Simulation summary

La3Mg2Sb3O14 (R-3m, #166), conduction electrons; HSE06 with spin–orbit coupling; thermopower at 900 K for a doping level of 1e+18 cm⁻³ -522 μV/K; thermopower at 900 K for a doping level of 1e+19 cm⁻³ -326 μV/K; thermopower at 900 K for a doping level of 1e+20 cm⁻³ -147 μV/K